DFT results

When the Sn(As) defect (site 2 of 2) in Y8GeAs4S3 (space group R-3m, no. 166) (1 in 8) is calculated with r2SCAN, the energy of substitution is 2.6 eV.
When Ru substituting for Al in delafossite AgAlO2 (space group R-3m) (1 in 7) is calculated with LDA (remark: doubtful: it includes the strain energy of another functional's geometry), the energy of substitution is 6.4 eV.
We ran r2SCAN on the P(Si) defect (site 10 of 10) in SnSi10C (space group Pm, no. 6) (1 in 40) and found that its energy of substitution is -0.2 eV.
We ran r2SCAN on the Co(Cr) defect in chromium gallium carbide MAX phase (space group P6_3/mmc, no. 194) (1 in 16) (remark: doubtful: the cell isn't fully relaxed) and found that its energy of substitution is -1.0 eV.
When Y substituting for Sr in SrMg6Ag2 (space group P4/mmm) (1 in 4) is calculated with LDA (remark: doubtful: it includes the strain energy of another functional's geometry), the energy of substitution is 0.4 eV.
When the Sb(Ge) defect (site 1 of 2) in YGe2NbO8 (space group I-4m2, no. 119) (1 in 6) is calculated with r2SCAN, the energy of substitution is 3.1 eV.
We ran revTPSS on the Bi(Ge) defect (site 4 of 9) in SnGe9Si2 (space group Cm, no. 8) (1 in 27) (remark: doubtful: it includes the strain energy of another functional's geometry) and found that its energy of substitution is 1.3 eV.
We ran PBEsol on the Pb(Sb) defect in La3Co3Sb (space group P6_3/m, no. 176) (1 in 4) and found that its energy of substitution is 1.1 eV.
When the Nb(Ti) defect in HfTiInN (space group P-3m1, no. 164) (1 in 8) is calculated with PBEsol, the energy of substitution is 0.9 eV.
We ran rev-vdW-DF2 on Ti substituting for Zr in CaZrP2 (space group R-3m) (1 in 7) (remark: doubtful: it includes the strain energy of another functional's geometry) and found that its energy of substitution is 1.0 eV.
We ran PBEsol on the As(N) defect in silver tetracyanoborate (AgBC4N4) (space group P-43m, no. 215) (1 in 16) and found that its energy of substitution is 2.4 eV.
We ran HSE06+D3(BJ) on the I(Se) defect (site 4 of 4) in In3Ga5Te4Se4 (space group Pm, no. 6) (1 in 8) (remark: doubtful: it includes the strain energy of another functional's geometry) and found that its energy of substitution is 1.2 eV.
When Mn substituting for Ru in Hf2MoRu (space group P4/mmm) (1 in 8) is calculated with r2SCAN+rVV10, the energy of substitution is 1.9 eV.
When S substituting for P (site 2 of 5) in In4Ga2P5As (space group Cm) (1 in 15) is calculated with PET-MAD-S 1.6 (machine-learned potential), the energy of substitution is -0.5 eV.
When the Ti(Zr) defect in Zr3Mo3N4 (space group R32, no. 155) (1 in 12) is calculated with r2SCAN+rVV10+SOC (remark: doubtful: it includes the strain energy of another functional's geometry), the energy of substitution is 0.0 eV.
When Sc substituting for Nb (8-fold site) in Nb5Si3 (space group P63/mcm) (1 in 20) is calculated with PBEsol, the energy of substitution is 0.3 eV.
We ran r2SCAN+rVV10 on S substituting for N (site 3 of 4) in Hf6ZrN7 (space group C2/m) (1 in 21) (remark: doubtful: it includes the strain energy of another functional's geometry) and found that its energy of substitution is 2.6 eV.
When the Si(Sb) defect in BaInSb (space group Pnma, no. 62) (1 in 8) is calculated with PBEsol, the energy of substitution is 1.2 eV.
When the Zr(Bi) defect in YBiO3 (space group C2/c, no. 15) (1 in 8) is calculated with r2SCAN+D3(BJ), the energy of substitution is -4.5 eV.
We ran r2SCAN on the Cd(Cr) defect (8-fold site) in Cr4VTe8 (space group P-3m1, no. 164) (1 in 8) and found that its energy of substitution is 0.5 eV.
When the Si(Ga) defect (site 6 of 6) in Ga6AlP2As5 (space group Cm, no. 8) (1 in 12) is calculated with SG4 (remark: doubtful: it includes the strain energy of another functional's geometry), the energy of substitution is 1.2 eV.
When Sn substituting for Al (site 1 of 3) in AgAl5 (space group P4/mmm) (1 in 20) is calculated with PBEsol, the energy of substitution is 0.6 eV.
When the Sn(Al) defect in YGaAl2 (space group P4/mmm, no. 123) (1 in 16) is calculated with r2SCAN+SOC (remark: doubtful: it includes the strain energy of another functional's geometry), the energy of substitution is 0.2 eV.
When the Hg(In) defect in Zn2InPN4 (space group Pmn2_1, no. 31) (1 in 4) is calculated with SOGGA (remark: doubtful: it includes the strain energy of another functional's geometry), the energy of substitution is 3.1 eV.
When the Si(Ge) defect in Ni5Al2Ge (space group C2/m, no. 12) (1 in 4) is calculated with PET-OMat-S (machine-learned potential), the energy of substitution is -0.5 eV.
We ran r2SCAN on the Ag(Zn) defect in Au3Zn (space group P-6m2, no. 187) (1 in 9) (remark: doubtful) and found that its energy of substitution is 0.5 eV.
When the Sn(Ga) defect in MgPd2Ga (space group P6_3/mmc, no. 194) (1 in 8) is calculated with AM05 (remark: doubtful: it includes the strain energy of another functional's geometry), the energy of substitution is 0.3 eV.
We ran r2SCAN+rVV10 on the Ni(Ag) defect in LaAg4Zn (space group F-43m, no. 216) (1 in 16) and found that its energy of substitution is 0.3 eV.
When a vanadium-for-Hf substitution in LaHf2Pd9 (space group P4/mmm, no. 123) (1 in 4) is calculated with HSE06, the energy of substitution is 2.2 eV.
We ran r2SCAN+rVV10 on the Fe(Mo) defect in Ta2MoPd (space group P4/mmm, no. 123) (1 in 8) (remark: doubtful: it includes the strain energy of another functional's geometry) and found that its energy of substitution is 0.9 eV.
We ran LDA on the Te(As) defect (site 1 of 2) in Ga4As3Bi (space group C2, no. 5) (1 in 18) (remark: doubtful: it includes the strain energy of another functional's geometry) and found that its energy of substitution is 0.3 eV.
When the Mn(Al) defect in B2 cobalt monoaluminide (1 in 16) is calculated with PET-OMat-S (machine-learned potential), the energy of substitution is 1.1 eV.